Task: estimate the SevenNet-l3i5 (machine-learned potential) result for Al2PAs in R3m (-3% biaxial strain in (0001), no Poisson relaxation).
Answer: strain energy 25.44 meV atom⁻¹ and average in-plane stress (tensile positive) -6.633 GPa

Task: estimate the PBE+U result for NaNiGe2O6 in C2/c.
Answer: average volume per atom 12.0 Å^3/atom

Q: What does PBE0@PBE give for InGaAl2Se6 in Pm (shear strain of +4.5% between the [001] and [010] directions)?
A: The calculated band gap is 2.46 eV.

Task: estimate the DFT-PBE result for Mo4Cr4CN7 in P3m1 (-1% biaxial strain in the (0001) plane) (remark: doubtful).
Answer: strain perpendicular to the (0001) plane 0.517 %

Task: estimate the r2SCAN+rVV10 result for HfTi2N3 in Immm (remark: doubtful: it includes the strain energy of another functional's geometry).
Answer: formation energy per atom -2.04 eV/atom

Task: estimate the DFT-PBEsol result for Cs2Au2Br5F in Fmm2 (remark: doubtful: it includes the strain energy of another functional's geometry).
Answer: formation energy per atom -1.11 eV/atom

Task: estimate the HSE06@PBE result for MgCd2Zn3Se6 in P31m (+2.4% uniaxial strain along [1-100]).
Answer: calculated minimum vertical band gap 2.109 eV

Q: What does SevenNet-0 (machine-learned potential) give for AuBi3 in Fm-3m?
A: The average volume per atom is 28.3 Å^3/atom.